Task: estimate the r²SCAN on HSE06 geometries result for a vacancy–H defect pair (Vac(Ge)–H(i)) in Ge (germanium) (at the measured lattice, charge 0, spin 1/2, about Cs symmetry, nucleus: H with 1 Ge at 1.54 Å, part of the defect, 2.75 Å from the atom with the most spin) (remark: probably depends on the cell's size; sensitive to the k-mesh; rough, as it's sensitive to the k-mesh).
Answer: ¹H isotropic hyperfine coupling constant -0.75 MHz and electron–nuclear dipolar coupling A_dip of ¹H (A∥ = A_iso + 2A_dip) 2.10 MHz

Task: estimate the HSE06 ΔSCF on r²SCAN+rVV10 geometries result for a C atom (bonded to 3 F and C; C-F 1.31 to 1.42 Å, C-C 1.55 Å) of intact adsorbed hexafluoroacetylacetone (enol) on fluorinated monoclinic HfO2(001) surface with 7.6 bridging F atoms per nm² (adsorption density 0.95 nm⁻²) (remark: not checked against measurements; one of several forms of this termination; the surface is metastable, as it has a lower form; at best metastable, as a reacted form is lower).
Answer: C 1s core-level shift (CLS) referenced to C in gas-phase hfacH bound to 3 F and C with bond lengths to heavy atoms of 1.34, 1.34, 1.34 and 1.52 Å -0.61 eV

Q: What does binary-encounter-Bethe (BEB) theory on G0W0 levels//ωB97X-D3(BJ) give for gaseous PH2(NMe2) (name: (dimethylamino)phosphine) (remark: this method missed its lab check)?
A: The σ_max (total electron-impact ionization) is 12.9 Å².

Q: What does r²SCAN with semicore states give for an In atom (bonded to 6 O at 2.12 to 2.32 Å) in amorphous In-Ga-Zn-O (In:Ga:Zn = 5:1:6) (quenched, defect-free, sample ID 7) (remark: such values missed their lab check, which had only other elements; a learned potential made the glass)?
A: The ¹¹⁵In quadrupole coupling C_Q (eQV_zz/h) is 242 MHz.

Q: What does DFT-HSE06 give for an In vacancy close to the interface between Al2O3 and the cation-terminated (001) surface of In0.5Ga0.5As (3.3 Å into the In0.5Ga0.5As from interface 2, the lower cation-terminated (001) face of In0.5Ga0.5As against Al2O3, at a site bonded to 4 As) (remark: one site in one model; the defect moves or rebonds away from this site; includes a wider rearrangement of the stack; not converged with the cell's size; this method missed its lab check; includes rebonding)?
A: The configuration-coordinate difference ΔQ between the +3 and -1 charge states is 37.6 amu^½ Å.

Q: What does DFT-r2SCAN give for a Zn vacancy defect (VZn) in ZnTe (zinc telluride) (net spin moment: 1 μB for charge -1, 0 μB for charge -2) (remark: depends on the cell's size; such energies were too low in their lab check)?
A: The vertical emission energy for recombination of a conduction band electron with the defect in charge state -1 is 1.38 eV, the vertical photoionization energy for electron emission from charge state -2 is 1.52 eV, the vertical photoluminescence energy for hole capture at charge -2 is 0.29 eV and the vertical valence-band-to-defect transition energy, initial charge -1 is 0.42 eV.

Task: estimate the DFT-HSE06 result for an As–Si defect pair (AsGe–SiGe) in rutile germanium dioxide (charge state 0, total spin 1/2, approximate point group C2v) (remark: this charge is never the stable one).
Answer: summed spin population Σρ(As) 0.28 electrons, summed spin population Σρ(Ge) 0.07 electrons, summed spin population Σρ(O) 0.64 electrons and summed spin population Σρ(Si) 0.01 electrons

Q: What does DFT-r2SCAN give for an O atom (bonded to 2 In and 2 Zn; 3.87 Å from the defect) at an O vacancy (charge +2; the missing O was bonded to 1 In, 1 Ga and 1 Zn; nearest metals In at 2.2 Å, Ga at 2.5 Å, Zn at 2.7 Å, Zn at 2.7 Å and In at 3.5 Å) in amorphous In-Ga-Zn-O (In:Ga:Zn = 3:2:1) (remark: not checked against measurements; a learned potential made the glass; without the cell's charged background, about 0.2 eV higher per unit of positive charge; with the core hole its sign may differ)?
A: The initial-state O 1s core-level shift (CLS) from the mean O binding energy in the defect-free film is 0.09 eV and the ΔEB(O 1s, initial state) with respect to the same site in the defect-free cell is 0.01 eV.

Task: estimate the RPBE ΔSCF on r²SCAN+rVV10 geometries result for a Si atom (bonded to 3 H and N, and to 2 Mo of the surface) of intact adsorbed SiH3(NMe2) on clean Mo(110) (adsorption density 0.89 nm⁻²) (remark: not checked against measurements; at best metastable, as a reacted form is lower).
Answer: core-level Si 2p3/2 binding-energy shift (relative to Si bonded to 3 H and N in gaseous SiH3(NMe2), after adding the adsorbate-free surface's work function) -1.87 eV

Task: estimate the DFT-r2SCAN result for dissolved Cd in NbN (P-6m2) (rich limits set by the pure elements or spontaneous vacancies, ignoring other compounds) (remark: this method missed its lab check; a structure wasn't relaxed in its final electronic state).
Answer: activation energy for Nb-vacancy-mediated diffusion at equilibrium under Nb-rich conditions, referenced to the most stable site 6.18 eV and Q (V_Nb mechanism, equilibrium, N-rich, from the most stable site) 3.52 eV

Q: What does r²SCAN+rVV10//rev-vdW-DF2 give for the reaction Ti(N(CH3)2)3(Cp)* → Ti(cyclo[CCHCHCHCH])(N(CH3)2)3* + H* on Si-terminated C54-TiSi2(111) precovered with 2.8 (Cp) per nm² (lateral cell area: 1.82 nm²) (remark: the same calculation in rev-vdW-DF2 missed its lab check on clean surfaces' barriers; the clean surface was searched harder than the layer; it binds differently on the clean surface)?
A: The TS energy shift, covered minus clean surface, gas-referenced is 1.30 eV.

Task: estimate the LAK on r²SCAN geometries result for a Zn atom (bonded to 4 O; 3.20 Å from the defect) at an O vacancy holding one H (charge -1; as H on metal; the missing O was bonded to 2 In and 1 Ga; nearest metals In at 2.0 Å, In at 2.1 Å, Ga at 2.1 Å, Zn at 2.7 Å and Zn at 3.2 Å) in amorphous In-Ga-Zn-O (In:Ga:Zn = 2:1:1) (remark: such values missed their lab check; a learned potential made the glass; it may ionize in a larger cell; metals trap two of the electrons, and in HSE06 such forms are almost never as stable as charge +1).
Answer: ⁶⁷Zn quadrupole coupling constant (C_Q) 35.1 MHz

Task: estimate the DFT-r2SCAN result for an In atom (with a share of the trapped electrons; neighbours O at 2.04, 2.10, 2.29 and 2.36 Å; nearest metal In at 2.66 Å; 2.27 Å from the defect) at an O vacancy (charge 0; the missing O was bonded to 3 In; nearest metals In at 1.5 Å, In at 2.3 Å, In at 2.8 Å, In at 3.8 Å and In at 3.9 Å) in amorphous In-Ga-Zn-O (In:Ga:Zn = 4:1:1) (remark: a learned potential made the glass; includes a lasting rearrangement of the glass).
Answer: ns(defect) − ns(no defect) within the same atom's sphere 0.10

Task: estimate the PBEsol on r²SCAN geometries result for Pt diffusion via vacancies in ZrSi2 (zirconium disilicide) (Cmcm) (substitutional on the Zr site, bound to V_Zr, lattice parameters c < a < b) (remark: not checked against measurements; a lower resting form in this method isn't counted; the host rearranges differently round the pair and the lone vacancy).
Answer: impurity–vacancy binding energy (positive if attractive) -0.03 eV

Task: estimate the DFT-HSE06 result for O interstitial near the amorphous Al2O3/amorphous InGa3Zn2O8 interface (3.6 Å deep in the a-Al2O3 layer measured from interface 1, with bonds to 1 Al and 1 O when charged +1, and to 4 Al when charged -2) (remark: one site in one model; this method missed its lab check).
Answer: A_iso(17O) of the atom with the highest spin population, q = -1 -49.7 MHz

Task: estimate the harmonic transition-state theory on optB88-vdW//rev-vdW-DF2 result for the reaction SiH4* → SiH3* + H* on Ru/Si-terminated CsCl-type RuSi(110) precovered with 8.2 Cl per nm² (0.97 nm² cell) (remark: the same calculation in rev-vdW-DF2 missed its lab check on clean surfaces' barriers; the surface itself rearranges; the layer has a lower arrangement that the search missed; the layer rearranges into a higher form than its reference, and a lower one may exist; the search may have missed a lower arrangement of the layer).
Answer: base-10 logarithm of the forward reaction rate constant in s⁻¹ at 200 °C 8.9, base-10 logarithm of the forward reaction rate constant in s⁻¹ at 300 °C 9.7 and base-10 logarithm of the forward reaction rate constant in s⁻¹ at 400 °C 10.2

Q: What does HSE06 ΔSCF on r²SCAN+rVV10 geometries give for a C atom (in C11H24HfN3; bonded to H, 2 C and Hf; one of 5 alike) of reacted HfCp(NMe2)3 (turned into C11H24HfN3 (with H from the slab, on O)) on β-Si3N4(0001) (6.0 OH/nm², 6.0 NH/nm²) (adsorption density 0.67 nm⁻²) (remark: not checked against measurements; the surface is metastable, as it has a lower form; other products may be lower)?
A: The C 1s BE shift from gas-phase CpHf(NMe2)3 (reference atom: C bonded to H, 2 C and Hf) is -0.25 eV.

Task: estimate the DD-r²SCAN result for substitutional Tc on the Mg site (TcMg) in MgO (magnesium oxide) (net spin moment: 2 μB for charge +3, 3 μB for charge +2).
Answer: (3+/2+) CTL above the VBM 0.79 eV and (3+/2+) CTL below the CBM 7.83 eV

Q: What does DFT-r2SCAN give for an O vacancy near the amorphous SiO2/β-Ga2O3(-201) interface (2.9 Å into the β-Ga2O3 from interface 1, total charge +2, reaction: H in the O vacancy + H on a nearby anion → the vacancy + H2) (remark: one path at one site in one model; not checked against measurements)?
A: The forward barrier height is 0.54 eV, the back-reaction barrier, Eb,rev is 0.34 eV and the ΔE = E_final − E_initial is 0.21 eV.

Q: What does DFT-r2SCAN give for an extra B atom in amorphous Hf41Si11N48 (relaxed from the largest voids, mean over sites) (remark: not checked against measurements; a learned potential made the glass)?
A: The insertion energy relative to bulk B is 0.56 eV.

Task: estimate the RPBE//rev-vdW-DF2 result for CH3CH(CH3)NH* on Al-terminated NiAl(100) (remark: the same calculation in rev-vdW-DF2 missed its lab check).
Answer: formation energy w.r.t. CH4(g) + NH3(g) + H2(g) 1.36 eV

Task: estimate the r²SCAN with half a core hole result for an O atom (neighbours Zn at 1.98 Å (which has 4 O), Ga at 2.00 Å (5 O), Zn at 2.05 Å (4 O), In at 2.28 Å (6 O)) in amorphous In-Ga-Zn-O (In:Ga:Zn = 2:1:3) (melt-quench model no. 6, without defects, 1 eV smearing, energy calibration from the experimental ZnO peak position) (remark: not checked against measurements; a learned potential made the glass).
Answer: O K-edge XANES peak height (absolute cross section, peak 1 of 2) 1.48 Mb and cross section at the 2nd of 2 maxima in the O K-edge NEXAFS 0.69 Mb

Q: What does DFT-PBEsol give for Pca2₁ Hf0.5Zr0.5O2 with 6.25% Sc on cation sites and 3.12% Cl on anion sites (zero stress, single Hf15Zr15Sc2O62Cl2 SQS cell, homogeneous polarization switching with polar and spacer layers interchanged) (remark: not checked against measurements)?
A: The polarisation switching barrier is 80.5 meV per formula unit, the total energy change on polarization reversal with the dopant configuration frozen is 58.9 meV per formula unit and the ½ΔP on switching, c-axis component is 49.0 μC cm⁻².

Task: estimate the PBEsol on r²SCAN geometries result for an added Ir atom in a-SnO2 (total charge -1, sample mean over the set of cells) (remark: not checked against measurements; a learned potential made the glass; a saddle is unconfirmed; a lower path may be missing; charge or spin leaves the guest in some cells).
Answer: overall barrier to travel 10 Å from the most stable position 3.86 eV

Task: estimate the r²SCAN+rVV10 result for the reaction Ge-Se + HCl → Ge-Cl + H-Se of one molecule with one Ge-Se bond in amorphous GeSe (at one 2.43 Å bond picked as typical, with the attacked Ge bonded to 2 Se and 1 Ge, and the leaving Se to 2 Ge at an angle of 104° to the bond, before the molecule comes) (remark: a learned potential made the glass).
Answer: q_Bader(attacked Ge) 0.55 e and q_Bader(leaving Se) -0.69 e

Task: estimate the DFT-PBEsol result for Cu GB diffusion in fcc Ir (along the Σ3(111)[1-10] STGB) (remark: the same calculation in r2SCAN missed its lab check).
Answer: energy of the segregated solute minus that at its most stable site in bulk Ir -0.22 eV

Q: What does r²SCAN on HSE06 geometries give for a Ge–Hf defect pair (GeSi–HfSi) in alpha-quartz silica (charge -1, spin 1/2, about C1 symmetry, nucleus: O with 1 Ge at 1.79 Å and 1 Hf at 1.92 Å, 1.79 Å from the atom with the most spin) (remark: a lower, rearranged state exists; in a test radical the isotropic part was over 25% off the all-electron value)?
A: The ¹⁷O hyperfine coupling (Axx + Ayy + Azz)/3 is -12.0 MHz and the anisotropic ¹⁷O hyperfine coupling constant b (A∥ = a + 2b) is -4.57 MHz.

Task: estimate the ωB97M-V//ωB97X-D3(BJ) result for the gas-phase reaction of the iridium amidinate complex Ir(Me-amd)(CO)2 with OH to form Ir(CH3NC(CH2)NCH3)(CO)2 and H2O (Me-amd: N,N'-dimethylacetamidinate) (remark: this method missed its lab check on activation energies).
Answer: ΔH‡(298 K) relative to separated reactants on the doublet surface -29.5 kJ/mol

Task: estimate the PBEsol on HSE06 geometries result for a Mn–Si defect pair (MnGa–SiGa) in GaN (gallium nitride) (charge +1, spin 2, about Cs symmetry, nucleus: Ga with 4 N at 1.93 to 1.95 Å, 3.23 Å from the atom with the most spin, mean of 2 alike) (remark: the isotropic part lacks core polarization).
Answer: Fermi contact term for ⁶⁹Ga 18.7 MHz and Ga-69 dipolar hyperfine constant A_dip (A∥ = A_iso + 2A_dip) 1.20 MHz

Task: estimate the RPBE//rev-vdW-DF2 result for the decomposition of surface-bound SiCl4 to surface-bound SiCl3 and Cl on Si-terminated IrSi(011) (b < a < c) bearing an Si precoverage of 7.6 per nm² (lateral cell area: 1.57 nm²) (remark: the saddle is mainly another motion than the bond's breaking).
Answer: transition-state energy referenced to the vapour-phase reactant 0.98 eV

Q: What does PBE0-D3(BJ)//ωB97X-D3(BJ) give for the gas-phase dissociative ionization e⁻ + MgCp(NHtBu) → MgCp + NHtBu⁺ (rearranged) + 2 e⁻ (remark: not checked against measurements)?
A: The thermodynamic energy threshold E_thr at 0 K is 8.05 eV.

Q: What does RPBE//r²SCAN+rVV10 give for the reaction Cu* + PMe3(g) → Cu(PMe3)* at a top Cu atom (originally bonded to 3 Br) on CuBr(110) surface (A = 1.78 nm² per surface cell) (remark: not checked against measurements; the whole slab distorted, so it may not be the real surface)?
A: The energy of reaction for ligand uptake is -0.68 eV.